DFT results

Formula; Symmetry; System; Method; Result
Au3NbTe4; P-43m; -; r2SCAN+rVV10; mean atomic volume 30 Å^3/atom
AuGe; Cmmm; non-spin-polarized; DFT (r2SCAN); "density 11.06 g/cm3; cohesion energy 3.47 eV/atom; electronic density of states at the Fermi level N(E_F) 0.287 per eV per atom"